First-principles data

## Na2HgF4 in C2/m, (010) surface, 8.5 Å film
r²SCAN results
specific surface energy: 0.5 J m-2